With RPBE//rev-vdW-DF2, we obtain for the reaction Ti(N(CH3)2)2Cl2* → Ti(N(CH3)2)Cl2* + N(CH3)2* on Si-terminated C54-TiSi2(111) precovered with 8.8 Cl per nm² (1.36 nm² cell) (remark: the surface itself rearranges; the layer rearranges into a lower form than its reference; counts from the reactant's rearranged layer; the top may be too high, as its layer is in a higher form than the reactant's; the search may have missed a lower arrangement of the layer; may include a further rebuilding of the surface; DFT didn't follow the whole path; the reactant is unbound in this method, so this means little) an activation energy from the adsorbed reactant of 6.48 eV. Calculations on the reaction CH3OH* → CH3* + OH* on Mo(321) precovered with 6.3 I per nm² (1.11 nm² cell) with rev-vdW-DF2 (remark: this method missed its lab check on clean surfaces' barriers; a structure isn't fully relaxed; the program warned about an electronic state) yield an activation energy from the adsorbed reactant of 1.26 eV, a reverse reaction barrier with respect to separately adsorbed products of 2.59 eV, a transition-state energy relative to the gas-phase reactant of 0.56 eV and a transition-state energy relative to that on the clean surface, both referenced to the gas phase of 0.81 eV. Calculations on the reaction Rh(CH2CHCH2)* → Rh* + CH2CHCH2* on Si-terminated MnP-type RhSi(011) (axes b < a < c) precovered with 15.2 Si per nm² (1.58 nm² cell) with RPBE//rev-vdW-DF2 (remark: the saddle has no imaginary mode on a rigid slab; the surface itself rearranges) yield an activation energy from the adsorbed reactant of 0.30 eV and a reverse reaction barrier with respect to separately adsorbed products of 0.38 eV. Calculations on the dissociation of adsorbed Si<sub>2</sub>Cl<sub>6</sub> into adsorbed SiCl<sub>2</sub>SiCl<sub>3</sub> and Cl on Co/Si-terminated CoSi(100) at a preadsorbed Si coverage of 13.7 nm⁻² (1.17 nm² cell) with RPBE//rev-vdW-DF2 (remark: the reactant is unbound in this method, so this means little) yield an activation energy from the adsorbed reactant of 0.90 eV. With rev-vdW-DF2, we obtain for the reaction Ir(EtCp)(cod)* → Ir(cyclo[CH2CH2CHCHCH2CHCHCH])(EtCp)* + H* on Ir(100) (cod: 1,5-cyclooctadiene) (remark: this method missed its lab check) an activation energy from the adsorbed reactant of 0.54 eV and a transition-state energy relative to the gas-phase reactant of -1.26 eV. With rev-vdW-DF2, we obtain for the dissociation of adsorbed CH<sub>3</sub>OH into CH<sub>2</sub>OH* and H* on Ru(10-15) bearing 2.2 trimethylenemethane per nm² (1.35 nm² cell, tmm: trimethylenemethane) (remark: this method missed its lab check on clean surfaces' barriers; the layer rearranges into a lower form than its reference; the layer has a lower arrangement that the search missed; the barrier may be far too high, as the path may not begin at the reactant's lowest pose; counts from the reactant's rearranged layer; the top may be too high, as its layer is in a higher form than the reactant's; the search may have missed a lower arrangement of the layer) an activation energy from the adsorbed reactant of 0.64 eV and a reverse reaction barrier with respect to separately adsorbed products of 0.92 eV. With optB88-vdW//rev-vdW-DF2, we obtain for the reaction Si<sub>2</sub>H<sub>6</sub>* → SiH<sub>3</sub>SiH<sub>2</sub>* + H* on Si-terminated Mo<sub>3</sub>Si(110) precovered with 3.7 N(CH<sub>3</sub>)<sub>2</sub> per nm² (1.35 nm² cell) (remark: the same calculation in rev-vdW-DF2 missed its lab check on clean surfaces' barriers; the layer rearranges into a higher form than its reference, and a lower one may exist; an adsorbate has partly split; an adsorbed state may be short-lived; the saddle has no imaginary mode on a rigid slab; the search may have missed a lower arrangement of the layer) an activation energy from the adsorbed reactant of 0.27 eV. Calculations on the conversion of adsorbed Rh(acac)(CO)<sub>2</sub> into Rh(CH<sub>3</sub>C(O)CHC(CH<sub>2</sub>)O)(CO)<sub>2</sub>* and H* on Rh(211) pre-covered with 7.9 O atoms nm⁻² (1.78 nm² cell, acac: acetylacetonate) with optB88-vdW//rev-vdW-DF2 (remark: the same calculation in rev-vdW-DF2 missed its lab check on clean surfaces' barriers; the surface itself rearranges; the layer rearranges into a higher form than its reference, and a lower one may exist) yield an activation energy from the adsorbed reactant of 1.23 eV. With r²SCAN+rVV10//rev-vdW-DF2, we obtain for the reaction cyclo[C(CH)CHCHCHCH]* → cyclo[CCHCHCHCH]* + CH* on Si-terminated HfSi(210) (axes b < c < a) (remark: the same calculation in rev-vdW-DF2 missed its lab check) an activation energy from the adsorbed reactant of 1.59 eV. With rev-vdW-DF2, we obtain for Hacac(ads) → acac(ads) + H(ads) on CoSi<sub>2</sub>(110) with mixed Co/Si termination (Hacac: acetylacetone (enol), acac: acetylacetonate) (remark: this method missed its lab check) an activation energy from the adsorbed reactant of 0.58 eV and a transition-state energy relative to the gas-phase reactant of -1.00 eV. Calculations on formation of cyclo[C(CH<sub>3</sub>)CH<sub>2</sub>CH<sub>2</sub>CHCH]* and H* from cyclo[C(CH<sub>3</sub>)CH<sub>2</sub>CH<sub>2</sub>CH<sub>2</sub>CH]* on the HfN(100) facet with Hf/N termination with rev-vdW-DF2 (remark: this method missed its lab check) yield an activation energy from the adsorbed reactant of 0.82 eV and a transition-state energy relative to the gas-phase reactant of -0.20 eV. With optB88-vdW//rev-vdW-DF2, we obtain for the surface reaction Mo(NH<sub>2</sub>)(HI)I<sub>3</sub>(ads) → Mo(NH<sub>2</sub>)I<sub>3</sub>(ads) + HI(ads) on Mo/N-terminated β-Mo<sub>2</sub>N(001) (remark: the same calculation in rev-vdW-DF2 missed its lab check; the program warned about an electronic state; only an estimate, as no saddle converged) an activation energy from the adsorbed reactant of 0.19 eV. Calculations on the reaction iPr-amd* → CH3CH(CH3)NC(CH2)NCH(CH3)CH3* + H* on Al/Cu-terminated η2-CuAl(001) (axes b < c < a) (iPr-amd: N,N'-diisopropylacetamidinate) with RPBE//rev-vdW-DF2 yield an activation energy from the adsorbed reactant of 1.80 eV. Calculations on the decomposition of chemisorbed or physisorbed CH<sub>3</sub>CHCH<sub>2</sub> to surface-bound CH<sub>3</sub>CCH<sub>2</sub> and H on Si/Ti-terminated Ti<sub>5</sub>Si<sub>3</sub>(0001) with rev-vdW-DF2 (remark: this method missed its lab check; the program warned about an electronic state) yield an activation energy from the adsorbed reactant of 0.64 eV and a transition-state energy relative to the gas-phase reactant of -1.23 eV. With optB88-vdW//rev-vdW-DF2, we obtain for the reaction AlH<sub>2</sub>(dmap)* → AlH<sub>2</sub>* + dmap* on Al-terminated NiAl(100) (dmap: 1-dimethylamino-2-propoxide) (remark: the same calculation in rev-vdW-DF2 missed its lab check; only an estimate, as no saddle converged) an activation energy from the adsorbed reactant of 1.65 eV and a transition-state energy relative to the gas-phase reactant of -1.64 eV. Calculations on the reaction H2* → 2 H* on Si-terminated tetragonal WSi2(112) precovered with 12.1 Si per nm² (1.24 nm² cell) with RPBE//rev-vdW-DF2 (remark: the surface itself rearranges) yield an activation energy from the adsorbed reactant of 1.15 eV, a reverse reaction barrier with respect to separately adsorbed products of 1.54 eV, a transition-state energy relative to the gas-phase reactant of 1.19 eV and a transition-state energy relative to that on the clean surface, both referenced to the gas phase of 0.44 eV. Calculations on MoO<sub>2</sub>Br<sub>2</sub>* → MoOBr<sub>2</sub>* + O* on Si-terminated tetragonal MoSi<sub>2</sub>(112) with 16.9 preadsorbed Si atoms/nm² (1.24 nm² cell) with rev-vdW-DF2 (remark: this method missed its lab check on clean surfaces' barriers; the surface itself rearranges; the layer rearranges into a lower form than its reference; the layer has a lower arrangement that the search missed; the barrier may be too high, as the path starts above the reactants' lowest state; counts from the reactant's rearranged layer; the top may be too high, as its layer is in a higher form than the reactant's) yield an activation energy from the adsorbed reactant of 0.47 eV. With RPBE//rev-vdW-DF2, we obtain for SiH<sub>2</sub>(CH<sub>3</sub>)<sub>2</sub>* → SiH<sub>2</sub>CH<sub>3</sub>* + CH<sub>3</sub>* on W(110) (remark: it probably has a faster way to split) an activation energy from the adsorbed reactant of 0.46 eV and a transition-state energy relative to the gas-phase reactant of -0.93 eV. With rev-vdW-DF2, we obtain for the reaction Ni(Me-amd)2* → Ni(Me-amd)* + Me-amd* on Ni/Si-terminated NiSi(111) precovered with 2.6 H per nm² (1.54 nm² cell, Me-amd: N,N'-dimethylacetamidinate) (remark: this method missed its lab check on clean surfaces' barriers; the saddle has no imaginary mode on a rigid slab) an activation energy from the adsorbed reactant of 0.32 eV, a transition-state energy relative to the gas-phase reactant of -4.19 eV and a transition-state energy relative to that on the clean surface, both referenced to the gas phase of 0.48 eV. With RPBE//rev-vdW-DF2, we obtain for the reaction Pt(CH3)(cod)* → Pt(cod)* + CH3* on Pt(111) (cod: 1,5-cyclooctadiene) an activation energy from the adsorbed reactant of 0.34 eV. Calculations on the reaction Sc(Me-amd)Cp2* → Sc(cyclo[CCHCHCHCH])(Me-amd)(Cp)* + H* on Al/Sc-terminated Al3Sc(111) precovered with 2.5 CH3CH(CH2)CH3 per nm² (2.03 nm² cell, Me-amd: N,N'-dimethylacetamidinate) with r²SCAN+rVV10//rev-vdW-DF2 (remark: the same calculation in rev-vdW-DF2 missed its lab check on clean surfaces' barriers) yield an activation energy from the adsorbed reactant of 1.41 eV. With rev-vdW-DF2, we obtain for the reaction HI* → H* + I* on Si-terminated PtSi(011) (axes b < a < c) precovered with 6.3 I per nm² (1.58 nm² cell) (remark: this method missed its lab check on clean surfaces' barriers; the surface itself rearranges) an activation energy from the adsorbed reactant of 0.80 eV, a reverse reaction barrier with respect to separately adsorbed products of 0.78 eV and a transition-state energy relative to the gas-phase reactant of 0.55 eV. Calculations on the decomposition of chemisorbed or physisorbed CHCOH to surface-bound CHCO and H on Al/Ru-terminated RuAl(110) with rev-vdW-DF2 (remark: this method missed its lab check) yield an activation energy from the adsorbed reactant of 0.90 eV and a transition-state energy relative to the gas-phase reactant of -2.52 eV. Calculations on the reaction Al(CH<sub>3</sub>)<sub>3</sub>Cl* → Al(CH<sub>3</sub>)<sub>2</sub>Cl* + CH<sub>3</sub>* on Al-terminated D0₂₃-ZrAl<sub>3</sub>(110) with optB88-vdW//rev-vdW-DF2 (remark: the same calculation in rev-vdW-DF2 missed its lab check) yield an activation energy from the adsorbed reactant of 0.34 eV.